DFT results

According to ωB97M-V/C-PCM//B3LYP-D4, the aqueous cleavage of the Al-Sb bond of Al(OH)2(H2O)-SbH2 (a cluster model of AlSb) by HCl (3 further explicit waters, etchant at 1 mol/L, its parts already together, a path on which the metal first binds the new group) (remark: this method missed its lab check; the change with temperature is unreliable; the metal has fewer neighbors than in many solids, so may react far more easily than its film; the metal may hold too few waters; ωB97M-V's barriers on metals are below measured ones) has a log₁₀(k$_{TST}$/s⁻¹) per bond (80 °C, [preassociated etchant] = 1 M) of 7.1.
At the DLPNO-CCSD(T)/CBS//B3LYP-D4 plus ωB97M-V/SMD solvation level, HF$_{2}$⁻-induced splitting of GeH$_{2}$(OH)-SiH$_{3}$ (SiGe model cluster) at its Ge–Si bond under aqueous conditions (1 M etchant, +3 explicit H2O, direct reaction, no adduct formed) (remark: this method missed its lab check; the change with temperature is unreliable; ωB97M-V's barriers for Ge and SiGe are far above those from measured etch rates) shows a decadic logarithm of the Eyring–Polanyi rate per bond in s⁻¹ at 80 °C with etchant at 1 mol dm⁻³ of -12.3.
According to LC-ωPBE-D3(BJ)/SMD//B3LYP-D4, the Si-O bond-breaking step in the wet etch of Si(CH$_{3}$)(OH)$_{2}$-OSiH$_{3}$ (low-k organosilicate glass cluster model) by aqueous HF with H$_{3}$PO$_{4}$ (3 additional explicit water molecules, 1 M preassociated etchant, associative pathway) (remark: this method missed its lab check; the change with temperature is unreliable) has a log₁₀(k$_{TST}$/s⁻¹) per bond (80 °C, [preassociated etchant] = 1 M) of 0.8 and a log₁₀(k$_{TST}$/s⁻¹) per bond (160 °C, [preassociated etchant] = 1 M) of 0.9.
At the PBE0-D3(BJ)/SMD//B3LYP-D4 level, the Si-O hydrolysis step in acidic wet etching of SiO$_{2}$ (modeled by the Si(OH)$_{2}$F-OSiH$_{3}$ cluster) with aqueous H$_{3}$O⁺ (1 M etchant, 2 more waters treated explicitly, associative channel) (remark: this method missed its lab check; the change with temperature is unreliable; probably too high, as the hydronium must stay beside the bond) shows a decadic logarithm of the Eyring–Polanyi rate per bond in s⁻¹ at 80 °C with etchant at 1 mol dm⁻³ of -0.7 and a decadic logarithm of the Eyring–Polanyi rate per bond in s⁻¹ at 160 °C with etchant at 1 mol dm⁻³ of 0.2.
According to ωB97M-V/C-PCM//B3LYP-D4, the aqueous oxidation of the In-As bond of In(OH)2(H2O)-AsH2 (a cluster model of InAs) by Br2 (3 further explicit waters, etchant at 1 mol/L, multistep oxidation) (remark: this method missed its lab check; the change with temperature is unreliable; another path, with a much lower barrier, may be taken instead; rough, as its top isn't a saddle; the metal has fewer neighbors than in many solids, so may react far more easily than its film; the metal may hold too few waters; ωB97M-V's barriers on metals are below measured ones) has a decadic logarithm of the Eyring–Polanyi rate per bond in s⁻¹ at 80 °C with etchant at 1 mol dm⁻³ of 10.2.
According to LC-ωPBE-D3(BJ)/SMD//B3LYP-D4, the aqueous cleavage of the Sn-O bond of Sn(OH)3-OGa(OH)2(H2O) (a cluster model of an oxide of In, Ga, Zn or Sn, such as IGZO or ITO) by OH⁻ (reactants plus 3 explicit H2O, etchant conc. 1 M, hydrolysis route) (remark: this method missed its lab check; the change with temperature is unreliable; the metal has fewer neighbors than in many solids, so may react far more easily than its film; the metal may hold too few waters; ωB97M-V's barriers on metals are below measured ones; forms with a further bridge, which can be much lower, were left out) has a decadic logarithm of the Eyring–Polanyi rate per bond in s⁻¹ at 80 °C with etchant at 1 mol dm⁻³ of 5.9.
According to r2SCAN-D4/SMD//B3LYP-D4, the aqueous scission of the gallium–oxygen bond in GaF$_{2}$(H$_{2}$O)-OGa(OH)$_{2}$(H$_{2}$O) (a molecular model for Ga$_{2}$O$_{3}$) by HF in the presence of H$_{3}$O⁺ (3 additional explicit water molecules, 1 M preassociated etchant, incoming ligand binds to the metal first) (remark: this method missed its lab check; the change with temperature is unreliable; the metal has fewer neighbors than in many solids, so may react far more easily than its film; the metal may hold too few waters; ωB97M-V's barriers on metals are below measured ones; forms with a further bridge, which can be much lower, were left out) has a log₁₀(k$_{TST}$/s⁻¹) per bond (80 °C, [preassociated etchant] = 1 M) of 6.8.
At the LC-ωPBE-D3(BJ)/SMD//B3LYP-D4 level, the aqueous H$_{2}$O$_{2}$ etch step on an oxidized Ti nitride surface (cluster Ti(OH)$_{3}$-NHTi(OH)$_{3}$, Ti-N bond broken, O-O bond kept) (3 additional explicit water molecules, 1 M etchant, pathway in which the metal first binds the incoming group) (remark: this method missed its lab check; the change with temperature is unreliable; the metal has fewer neighbors than in many solids, so may react far more easily than its film; the metal may hold too few waters; ωB97M-V's barriers on metals are below measured ones; forms with a further bridge, which can be much lower, were left out) shows a decadic logarithm of the Eyring–Polanyi rate per bond in s⁻¹ at 80 °C with etchant at 1 mol dm⁻³ of 5.5.
According to r2SCAN-D4/SMD//B3LYP-D4, the reaction of liquid water with GeH$_{2}$(SiH$_{3}$)-H (a cluster model of SiGe) that breaks the Ge-H bond (adduct-free direct route in pure H₂O, 3 explicit waters in addition to the reactants) (remark: this method missed its lab check; the change with temperature is unreliable; ωB97M-V's barriers for Ge and SiGe are far above those from measured etch rates) has a log10 of the per-bond transition state theory rate in s⁻¹ at 80 °C in pure H2O of -13.3 and a log10 of the per-bond transition state theory rate in s⁻¹ at 160 °C in pure H2O of -10.0.
At the PBE0-D3(BJ)/SMD//B3LYP-D4 level, F⁻-mediated splitting of SiH$_{2}$(OH)-Ge(SiH$_{3}$)$_{3}$ (SiGe model cluster) at its Si–Ge bond under aqueous conditions (1 M etchant, 3 more waters treated explicitly, associative channel) (remark: this method missed its lab check; the change with temperature is unreliable; ωB97M-V's barriers for Ge and SiGe are far above those from measured etch rates) shows a decadic logarithm of the Eyring–Polanyi rate per bond in s⁻¹ at 80 °C with etchant at 1 mol dm⁻³ of 4.1.
According to PBE0-D3(BJ)/SMD//B3LYP-D4, the aqueous cleavage of the Ga-P bond of Ga(OH)2(H2O)-PH2 (a cluster model of GaP) by acid hydrolysis with H3O⁺ (6 further explicit waters, etchant at 1 mol/L, hydrolysis) (remark: this method missed its lab check; the change with temperature is unreliable; the metal has fewer neighbors than in many solids, so may react far more easily than its film; the metal may hold too few waters; ωB97M-V's barriers on metals are below measured ones) has a decadic logarithm of the Eyring–Polanyi rate per bond in s⁻¹ at 80 °C with etchant at 1 mol dm⁻³ of 3.9 and a decadic logarithm of the Eyring–Polanyi rate per bond in s⁻¹ at 160 °C with etchant at 1 mol dm⁻³ of 5.6.
According to ωB97M-V/C-PCM//B3LYP-D4, the aqueous oxidation of the Si-Si bond of Si(SiH3)F2-SiH3 (a cluster model of silicon) by H2O2 with HCl (3 further explicit waters, etchant at 1 mol/L, its parts already together, multistep oxidation) (remark: this method missed its lab check; the change with temperature is unreliable) has a log₁₀(k$_{TST}$/s⁻¹) per bond (80 °C, [preassociated etchant] = 1 M) of -1.6.
According to LC-ωPBE-D3(BJ)/SMD//B3LYP-D4, the cleavage of the Si-N bond in SiF$_{3}$-NHSiH$_{3}$ (Si3N4 cluster model) by aqueous F⁻ in the presence of NH$_{4}$⁺ (3 additional explicit water molecules, 1 M preassociated etchant, associative pathway) (remark: this method missed its lab check; the change with temperature is unreliable; ωB97M-V's Si-N barriers are far below those from measured etch rates) has a log₁₀(k$_{TST}$/s⁻¹) per bond (80 °C, [preassociated etchant] = 1 M) of 6.9.
According to r2SCAN-D4/SMD//B3LYP-D4, F⁻-mediated splitting of Ge(SiH$_{3}$)(OH)$_{2}$-SiH$_{3}$ (SiGe model cluster) at its Ge–Si bond under aqueous conditions (1 M etchant, 2 more waters treated explicitly, associative channel) (remark: this method missed its lab check; the change with temperature is unreliable; ωB97M-V's barriers for Ge and SiGe are far above those from measured etch rates) has a decadic logarithm of the Eyring–Polanyi rate per bond in s⁻¹ at 80 °C with etchant at 1 mol dm⁻³ of -3.8.
At the PBE0-D3(BJ)/SMD//B3LYP-D4 level, HF$_{2}$⁻-mediated Si–O bond scission in aqueous Si(OH)$_{3}$-OSn(OH)$_{3}$ (a molecular model of tin silicate) (1 M etchant, 3 more waters treated explicitly, associative channel) (remark: this method missed its lab check; the change with temperature is unreliable; the metal has fewer neighbors than in many solids, so may react far more easily than its film; the metal may hold too few waters; forms with a further bridge, which can be much lower, were left out) shows a decadic logarithm of the Eyring–Polanyi rate per bond in s⁻¹ at 80 °C with etchant at 1 mol dm⁻³ of 5.4.
According to PBE0-D3(BJ)/SMD//B3LYP-D4, the aqueous oxidation of the Si-Si bond of SiHF-Si on an edge of a ten-atom cage cut from silicon and capped with H, as on a (100) face (a cluster model of silicon) by HO2⁻ (3 further explicit waters, etchant at 1 mol/L, multistep oxidation) (remark: this method missed its lab check; the change with temperature is unreliable) has a decadic logarithm of the Eyring–Polanyi rate per bond in s⁻¹ at 80 °C with etchant at 1 mol dm⁻³ of 7.5.
At the LC-ωPBE-D3(BJ)/SMD//B3LYP-D4 level, the breaking of the germanium-hydrogen bond in Ge(SiH$_{3}$)$_{2}$F-H (a molecular model of SiGe) by the F⁻ ion in water (1 M etchant, 3 more waters treated explicitly, associative channel) (remark: this method missed its lab check; the change with temperature is unreliable; ωB97M-V's barriers for Ge and SiGe are far above those from measured etch rates) shows a decadic logarithm of the Eyring–Polanyi rate per bond in s⁻¹ at 80 °C with etchant at 1 mol dm⁻³ of -11.9.
At the LC-ωPBE-D3(BJ)/SMD//B3LYP-D4 level, the rupture of the silicon–silicon bond in a Si(SiH$_{3}$)F$_{2}$-SiH$_{3}$ cluster representing silicon by HF together with H$_{3}$O⁺ in aqueous medium (3 additional explicit water molecules, 1 M preassociated etchant, associative pathway) (remark: this method missed its lab check; the change with temperature is unreliable) shows a log₁₀(k$_{TST}$/s⁻¹) per bond (80 °C, [preassociated etchant] = 1 M) of -7.2.
According to PBE0-D3(BJ)/SMD//B3LYP-D4, OH⁻-induced splitting of Ga(OH)$_{2}$(H$_{2}$O)-AsH$_{2}$ (GaAs model cluster) at its Ga–As bond under aqueous conditions (1 further explicit water, etchant at 1 mol/L, hydrolysis) (remark: this method missed its lab check; the change with temperature is unreliable; the metal has fewer neighbors than in many solids, so may react far more easily than its film; the metal may hold too few waters; with so few waters the separated reactants lie too high, so the etchant seems too reactive; ωB97M-V's barriers on metals are below measured ones) has a decadic logarithm of the Eyring–Polanyi rate per bond in s⁻¹ at 80 °C with etchant at 1 mol dm⁻³ of -1.1.
At the PBE0-D3(BJ)/SMD//B3LYP-D4 level, the splitting of the Ge–H bond in GeH(GeH$_{3}$)$_{2}$–H (a cluster mimicking Ge) on reaction with HF under aqueous conditions (1 further explicit water, etchant at 1 mol/L, direct path with no adduct) (remark: this method missed its lab check; the change with temperature is unreliable; ωB97M-V's barriers for Ge and SiGe are far above those from measured etch rates) shows a decadic logarithm of the Eyring–Polanyi rate per bond in s⁻¹ at 80 °C with etchant at 1 mol dm⁻³ of -13.1.
At the LC-ωPBE-D3(BJ)/SMD//B3LYP-D4 level, the aqueous cleavage of the Si-O bond of Si(OH)3-OSi(OSiH3)3 (a cluster model of SiO2) by HF (3 further explicit waters, etchant at 1 mol/L, associative path) (remark: this method missed its lab check; the change with temperature is unreliable) shows a decadic logarithm of the Eyring–Polanyi rate per bond in s⁻¹ at 80 °C with etchant at 1 mol dm⁻³ of 1.8.
According to PBE0-D3(BJ)/SMD//B3LYP-D4, Ge–Ge bond scission by HF$_{2}$⁻ in water for the germanium model cluster GeH(OH)$_{2}$–GeH$_{3}$ (1 M etchant, 3 more waters treated explicitly, associative channel) (remark: this method missed its lab check; the change with temperature is unreliable; ωB97M-V's barriers for Ge and SiGe are far above those from measured etch rates) has a decadic logarithm of the Eyring–Polanyi rate per bond in s⁻¹ at 80 °C with etchant at 1 mol dm⁻³ of -6.7.
According to PBE0-D3(BJ)/SMD//B3LYP-D4, the aqueous cleavage of the Si-B bond of Si(OH)3-BH3⁻ (a cluster model of boron-doped silicon) by HF2⁻ (1 M etchant, +3 explicit H2O, direct reaction, no adduct formed) (remark: this method missed its lab check; the change with temperature is unreliable; continuum solvation is poor at so high a charge) has a decadic logarithm of the Eyring–Polanyi rate per bond in s⁻¹ at 80 °C with etchant at 1 mol dm⁻³ of -3.1.
At the DLPNO-CCSD(T)/CBS//B3LYP-D4 plus ωB97M-V/SMD solvation level, bond-breaking attack by aqueous F⁻, with NH$_{4}$⁺ present, on the Si–C bond of the low-k SiOCH model cluster SiF$_{3}$–CH$_{3}$ (3 additional explicit water molecules, 1 M preassociated etchant, associative pathway) (remark: this method missed its lab check; the change with temperature is unreliable) shows a log₁₀(k$_{TST}$/s⁻¹) per bond (80 °C, [preassociated etchant] = 1 M) of -8.5.